MgO [Fm-3m], interstitial H next to interstitial H, in its lowest form at each charge by HSE06 hybrid DFT (remark: not checked against measurements) → change in formation energy at a hydrostatic volume change of -1.5% (charge 0) 208 meV, change in formation energy at a hydrostatic volume change of +1.5% (charge 0) -207 meV, change in formation energy at +2% biaxial strain in the (001) plane in the most favourable orientation (charge 0) -422 meV, change in formation energy at -1% strain under uniaxial stress along [110] in the most favourable orientation (charge 0) 62 meV, change in formation energy at +1% strain under uniaxial stress along [110] in the most favourable orientation (charge 0) -122 meV
elemental silicon (Si), platinum at a substitutional site adjacent to interstitial hydrogen, charge 0, Cs symmetry, local vibrational mode: the highest of 3, mainly a stretch of Pt-H by HSE06 at r2SCAN's lattice → harmonic wavenumber (64-site cell, one k-point) 1994 cm-1
tetragonal titanium monoaluminide (TiAl) [P4/mmm], nitrogen hopping between interstitial positions by r2SCAN meta-GGA (remark: not checked against measurements; run without spin, though r2SCAN would give the crystal moments; reaching this path from the most stable site may cost more) → migration barrier for diffusion in three dimensions (without zero-point energy) 2.45 eV, migration barrier for diffusion in three dimensions (with zero-point energy) 2.43 eV
beta-gallium sesquioxide [C2/m], carbon-on-oxygen substitution, O site with Ga coordination number 3 and average bond distance 1.87 Å, supercell moment 0 μB for charge +2, 1 μB for charge +1, metastable atomic arrangement for charge +2 by HSE06 hybrid DFT (remark: one charge is never the lowest (negative U); a lower electronic state was found; such energies were too low in their lab check) → vertical emission energy if radiative (electron capture at charge +2) 1.14 eV, vertical photoionization energy (electron release from charge +1) 4.18 eV
near-interface oxygen vacancy with H and F added to it in the a-SiO₂/a-InGaZnO₄ stack (model 2), d_int = 6.6 Å (in a-InGaZnO₄, from interface #1) by TASK (remark: one site in one model; the glass itself may hold the carrier; the same calculation in HSE06 missed its lab check) → transition level above valence band of amorphous InGaZnO4 (+2/0) 1.86 eV
monoclinic HfO2 [P21/c], Cr on Hf's site, charge +2, spin 1, about C1 symmetry, nucleus: Cr with 6 O at 1.65 to 2.18 Å, part of the defect and with the most spin by r2SCAN on HSE06 geometries (remark: not checked against measurements; a lower, rearranged state exists; the sign means little, as η is near 1) → quadrupole coupling eQVzz/h of ⁵³Cr 11.9 MHz
AbA BcB-stacked WS₂ bilayer at 0° twist, biaxially strained by +4%, stacking written from the bottom layer up, anion sites capitalized by HSE06 on r2SCAN+rVV10 geometries (remark: not checked against measurements) → valence band maximum relative to the vacuum above (at Γ) -5.543 eV, share of the valence band maximum on layer 1 from the bottom 45 %, share of the valence band maximum on layer 2 from the bottom 55 %, conduction band minimum relative to the vacuum above (at K) -4.609 eV, share of the conduction band minimum on layer 1 from the bottom 100 %, share of the conduction band minimum on layer 2 from the bottom 0.00 %
an isolated pair of neutral Ti and Hf atoms, lowest electronic state found, head-on collision, by centre-of-mass energy by scalar-relativistic ωB97M-V (remark: not checked against measurements; lacks spin-orbit coupling, which matters here) → distance of closest approach (at 1 eV) 1.810 Å, distance of closest approach (at 3 eV) 1.693 Å, distance of closest approach (at 10 eV) 1.510 Å, distance of closest approach (at 30 eV) 1.305 Å, distance of closest approach (at 100 eV) 1.055 Å
the reaction AlCl2* → AlCl* + Cl* on Ir(111) by RPBE//rev-vdW-DF2 → activation barrier from the adsorbed reactant 0.39 eV
coherent, periodic (001) multilayer of perovskite-phase SrTiO₃ and BaTiO₃, 1 and 1 cation planes in turn, stress-free, space group Cm, pseudocubic axes a ≤ b by DFT (PBEsol) (remark: not checked against measurements; the cell is polar, so this may be a frozen ferroelectric's response; omits the quantum motion that keeps real SrTiO3 non-polar) → ionic polarization from formal charges 18.8 μC/cm²
lone Ta ad-atom on W(110) by r2SCAN+rVV10 → distance to the nearest W atom (at its lowest site) 2.52 Å, height above the clean surface's outermost atom (at its lowest site) 1.92 Å, Bader charge (at its lowest site) 0.30 e, magnitude of its Hirshfeld spin moment (at its lowest site) 0.00 μB
I loss from MoOI₂* to give MoOI* and I* on the Si-terminated (10-11) facet of hexagonal-phase MoSi₂ by RPBE//rev-vdW-DF2 (remark: the barrier may be too low, as DFT didn't follow the whole path) → activation barrier from the adsorbed reactant 0.58 eV
GaN (10-10) surface, otherwise clean, reaction H* + H* → H2(g) (recombinative desorption) at two bonded surface atoms (Al-H and N-H), 1.32 nm² simulation cell by HSE06-D3(BJ)//r2SCAN+rVV10 (remark: r2SCAN+rVV10 missed its lab check on barriers) → activation barrier 1.99 eV, reverse barrier (from the adsorbed products) 0.44 eV
amorphous SiO₂ with 4.1 OH/nm², reaction O-H* + HfCl4 → O-HfCl3* + HCl at a full inhibitor layer of (dimethylamino)trimethylsilane (bound by SiMe3(NMe2) + H* → SiC3H9* + C2H7N; 2.8 per nm²), at a gas pressure of 10 Pa, in a 1.45 nm² simulation cell by transition-state theory on ωB97M-V//r2SCAN+rVV10 (remark: not checked against measurements; one patch of a glass that a learned potential made; the slab has a lower form; with estimated vibrations) → log10 of the net rate per site in s⁻¹, ignoring competing reactions (150 °C) -7.1, log10 of the net rate per site in s⁻¹, ignoring competing reactions (250 °C) -5.9, log10 of the net rate per site in s⁻¹, ignoring competing reactions (350 °C) -5.1
Ag at the Σ27 (115)[1-10] symmetric tilt grain boundary in fcc Cu, taking the place of copper atoms, 1.0 solute atoms per square nanometre by r2SCAN meta-GGA (remark: may depend on the cell's size) → shortest Ag-Cu distance 2.58 Å, Bader charge of the Ag solute -0.12 e, expansion normal to the boundary, relative to the clean one 0.04 Å
amorphous In-Ga-Zn-O (In:Ga:Zn = 2:1:2), Ga atom (neighbours O at 1.80, 1.81, 1.86 and 1.86 Å; nearest metal Ga at 3.12 Å), quenched structure 1, no defects by r2SCAN ΔSCF (remark: not checked against measurements; a learned potential made the glass) → core-level Ga 2p binding-energy shift (relative to its element's mean in the defect-free film) -0.27 eV
a 2-atom Ti cluster on bare wurtzite ZnO(10-10), lowest form found, including any reaction with the surface by HSE06+D3(BJ)//r2SCAN+rVV10 (remark: the same calculation in r2SCAN+rVV10 missed its lab check; may include a change of the surface itself; it reacts with the surface, and a lower structure may well be missing; the program warned about an electronic state) → binding energy per atom against isolated adatoms (positive if bound) 0.54 eV, binding energy per atom against free atoms (positive if bound) 6.89 eV
thermal ALD of RuSi on Ru/Si-terminated CsCl-type RuSi(110) from Ru(acac)2(CO)2, then SiH3N(CH3)2, doses: 10 Pa for 2 s then 100 Pa for 10 s, with 5 s purges, acac: acetylacetonate by a mean-field microkinetic model on RPBE//rev-vdW-DF2 (worse than guessing on published processes) (remark: this model missed its lab check; the model has no sink for the precursor's carbon, so any that stays limits growth; saturation is unsure, as dense layers rebuild the surface; no growth of RuSi, with solid C favoured; that may be false, as this functional puts deposition too far uphill) → net Ru growth per cycle (100 °C) 0.00 atoms/nm², net Si growth per cycle (100 °C) 0.00 atoms/nm²
substitutional S at a lattice site 2.3 Å below the stepped Ru(10-15) surface by RPBE on rescaled rev-vdW-DF2 geometries (remark: the same calculation in rev-vdW-DF2 missed its lab check on pure metals; metastable, as the impurity lies over 1 eV lower away from the site) → substitution energy (S taken from gaseous H2S minus H2, Ru returned to solid Ru) 1.76 eV, segregation energy (from the like site 3.9 Å deep, negative if this site is favored) -0.51 eV
one absorbed water molecule (undissociated or split into a hydroxyl pair) in an amorphous oxide with cation ratio In:Ga:Zn = 1:1:2, at a site beside a void where it rests at charge 0 as two hydroxyls, with O bonded to Ga at 1.85 Å, Zn at 2.07 Å, and O bonded to Zn at 2.03 Å, In at 2.19 Å, Zn at 2.44 Å, Fermi level at the conduction band minimum, against water vapour by HSE06 hybrid DFT (remark: a learned potential made the glass; not checked against measurements, and a related check on crystals missed; without dispersion; one site in one model) → formation energy (charge 0) -1.00 eV
gas-phase reaction PbCl4 → PbCl3 + Cl by ωB97M-V//PBE0-D3(BJ) → bond dissociation enthalpy at 298 K 253.8 kJ/mol, Gibbs energy of reaction at 298 K and 1 bar 209 kJ/mol, Gibbs energy of reaction at 500 K and 1 bar 178 kJ/mol, Gibbs energy of reaction at 700 K and 1 bar 147 kJ/mol
oxygen at the Σ11 (332)[1-10] symmetric tilt boundary of body-centered cubic Mo, substitutional at a Mo site 0.9 Å from the GB plane, one solute per 0.93 nm² by r2SCAN meta-GGA (remark: this method missed its lab check; the solute relaxes over 1 Å off that site) → segregation energy from an interstitial site in bulk Mo (negative if bound) -1.14 eV
amorphous Al₂O₃ with 7.2 OH/nm², reaction [C5H7O2]* + MoOCl4 → Cl* + [C5H7O2]MoOCl3* at a full inhibitor layer of acetylacetone (enol) (bound by Hacac + OH* → C5H7O2* + H2O; 3.6 per nm²), 1.11 nm² periodic slab model by r2SCAN+rVV10 (remark: not checked against measurements; a higher saddle may lie on the way; an unconfirmed saddle; one patch of a glass that a learned potential made; the adsorbed precursor is ionized, so this holds only at about one per cell; the slab has a lower form) → activation barrier (from the adsorbed state) 3.12 eV
reactant complex of the gas-phase reaction Si(CH3)2(N(CH3)2)2 + SiH3NHSiH3 → Si(CH3)2(N(CH3)2)(N(SiH3)2) + HN(CH3)2, singlet; second reactant: a molecular model of an imide bridge; surface modeled: silicon nitride by PBE0-D3(BJ)//ωB97X-D3(BJ) (remark: not checked against measurements) → enthalpy at 298 K relative to the separated reactants -31.9 kJ/mol
amorphous InGaZnO4 with 6.9 OH per nm², Zr atom (in Cl2HOZr; bonded to O and 2 Cl, and to 2 O of the surface) of the adsorbed product of the step O-ZrCl3* + H2O → O-ZrCl2(OH)* + HCl (earlier: ZrCl4 binds at O-H and loses Cl as HCl), coverage 0.86 per nm² by HSE06 ΔSCF on r2SCAN+rVV10 geometries (remark: not checked against measurements; one small patch, and a learned potential made the glass; the surface is metastable, as it has a lower form; the product may have lower forms; less sure for a transition metal in a compound) → core-level Zr 3d5/2 binding-energy shift (relative to Zr bonded to 4 Cl in gaseous ZrCl4) -2.98 eV
ferroelectric t-KNbO₃(001) (P4mm) between (001)-oriented silver plates with no voltage across them, 17 cation planes thick, ending in NbO2, fcc Ag strained to fit the film, abrupt single-domain model, polarity named as it started, at the interface that the polarization points away from by r2SCAN+rVV10 (remark: not checked against measurements; the film lost most of its polarization as it relaxed) → areal density of contacts from the film's O to the electrode's Ag 12.7 per nm², shortest length of contacts from the film's O to the electrode's Ag 2.48 Å, mean length of contacts from the film's O to the electrode's Ag 2.48 Å, areal density of contacts from the film's Nb to the electrode's Ag 25.4 per nm², shortest length of contacts from the film's Nb to the electrode's Ag 3.37 Å, mean length of contacts from the film's Nb to the electrode's Ag 3.37 Å
reaction TaClBr₂(g) → TaBr₂(g) + Cl(g) by CCSD(T)//ωB97X-D3(BJ) (remark: not checked against measurements; a ground state's spin is unsure) → bond dissociation energy at 0 K 4.67 eV
gas-phase reaction TaCl3 → TaCl2 + Cl by ωB97M(2)//PBE0-D3(BJ) (remark: a ground state's spin is unsure) → bond dissociation enthalpy at 298 K 462.6 kJ/mol
tetragonal hafnium(IV) silicate (HfSiO₄) [I4₁/amd], boron-on-hafnium substitution by r2SCAN meta-GGA → distance from the B atom to its nearest neighbour, O (charge +3) 1.38 Å, displacement of the B atom from the lattice site (charge +3) 1.43 Å, distance from the B atom to its nearest neighbour, O (charge +2) 1.38 Å, displacement of the B atom from the lattice site (charge +2) 1.45 Å, distance from the B atom to its nearest neighbour, O (charge 0) 1.38 Å, displacement of the B atom from the lattice site (charge 0) 1.42 Å
LuAg4 [I4/m], r2SCAN structure by r2SCAN+SOC + Boltzmann transport with a constant mean free path (remark: the same calculation in r2SCAN missed its lab check; a component's sign depends on the scattering that is assumed) → ordinary weak-field Hall coefficient at 295 K (negative if electron-like) (field along a) 3.16 ×10⁻¹⁰ m³/C, ordinary weak-field Hall coefficient at 295 K (negative if electron-like) (field along c) 0.165 ×10⁻¹⁰ m³/C, ordinary weak-field Hall coefficient at 295 K (negative if electron-like) (averaged over directions) 2.16 ×10⁻¹⁰ m³/C
3C-carborundum [F-43m], interstitial nitrogen by r2SCAN meta-GGA → Bader charge of the N atom (defect charge +2) -1.75 e, Bader charge of the N atom (defect charge 0) -2.04 e
near-interface oxygen vacancy in a-HfO₂/a-InGaZn₄O₇, layer: amorphous HfO₂, distance from interface 1: 5.4 Å, bonded atoms: 3 Hf by HSE06 hybrid DFT (remark: one site in one model; this method missed its lab check) → isotropic Hf-177 hyperfine coupling of the atom with the most spin (charge state +1) 140.8 MHz